Calculated properties

- SnTi₃O₈(102̄) surface (No. 10): r2SCAN meta-GGA E_vac − E_VBM 7.94 eV
- ZrAl₇InLa₇O₂₄ (No. 8): r²SCANh heat of formation -3.44 eV per atom
- Mn₂ThSi₂(001) surface (No. 139): r2SCAN meta-GGA (remark: on the Th side of (001), nearest to Si and Th) r2SCAN activation energy for dissociation of adsorbed H₂ 0.17 eV, r2SCAN E_act for surface dissociation of H₂ (gas-phase initial state) 0.077 eV, ETS for H₂ dissociation in r2SCAN 0.08 eV
- Sn₂Bi₂S₅(0001) surface (No. 164): RPBE ΔE_H (RPBE) 1.00 eV
- orthorhombic perovskite calcium zirconium sulfide: the study of doping limits (r²SCAN, against HSE06's band edges) CBM energy minus n-type Fermi-level pinning energy -0.24 eV, p-type pinning level E_pin − E_VBM 0.95 eV
- LiTl2Er2W4O16 (P1): r²SCAN+U (remark: 4f levels left out) calculated energy gap 1.37 eV
- MnCo (Pm-3m): r²SCAN+rVV10 average energy of a set of vacancies 2.50 eV
- Na₂RbP (No. 59): an optimally tuned hybrid with spin-orbit coupling calculated energy gap 1.21 eV
- YOs2Si2 (I4/mmm): r2SCAN meta-GGA heat of formation -0.79 eV per atom
- Pd₂₈B₁₂O (No. 156), no spin: r2SCAN meta-GGA volume 12.3 Å³ per atom
- CaCuGe2O6 (C2/c), (010) surface: r2SCAN meta-GGA E_vac − E_VBM 6.29 eV
- AlGa₂Ti₄Ge₅ (No. 119): DFT (PBEsol) heat of formation -0.51 eV per atom
- MgO (F-43m), (110) surface: r2SCAN meta-GGA surface energy 1.52 J m⁻²; vs observed: MgO (Fm-3m): mean surface energy 1 J/m² (298 K, in vacuum or inert gas)
- V₁₂ZnAg₁₁F₇₂ (No. 12): HSE06 hybrid DFT calculated energy gap 0.00 eV
- Rb₃I₂Br(101) surface (No. 71): r²SCAN+rVV10 surface energy 0.22 J m⁻²
- Sn₄PdNi₃(012) surface (No. 11), no spin: r2SCAN meta-GGA surface energy 1.16 J m⁻²
- HfAg₂TeO₆ (No. 146), N dopant on an O site (N_O): r²SCAN, against HSE06's band edges donor ionization energy ΔED from the conduction band edge 2.04 eV, distance of the deepest charge transition level from the closer band edge 0.80 eV, acceptor transition level of the dopant relative to the valence-band maximum 1.55 eV
- NiAsO₄ (No. 109): r²SCANh calculated smallest direct band-gap energy Eg,dir 1.26 eV, calculated Eg (with SOC) 1.09 eV, ρ_calc 5.94 g/cc, energy relative to the most stable decomposition products 107 meV atom⁻¹
- Ca7Ga3N2 (Cmmm), neutral N vacancy, N-rich: r2SCAN meta-GGA formation energy E_f 2.60 eV
- TbCsS₂ (No. 194): DD-r²SCANH (remark: 4f levels left out) calculated energy gap 3.76 eV
- MnNi4 (Cmmm): r2SCAN meta-GGA ρ_calc 8.71 g/cc, energy relative to the most stable decomposition products 2 meV atom⁻¹, atomization energy per atom 4.53 eV per atom, DOS at the Fermi level 0.56 per eV per atom
- Hf2CuAs (P21/m): r²SCAN+rVV10 heat of formation -0.72 eV per atom
- CdCu₂GeSe₂S₂ (No. 5), As dopant on a Se site (As_Se): the study of a defect (r²SCAN, against HSE06's band edges) energy of formation of the defect with the Fermi energy at the gap centre, in the growth limit that favours it 1.04 eV
- ErMoF6 (Fm-3m): r²SCAN+U (remark: 4f moments left out) magnetic moment 0.00 Bohr magnetons per atom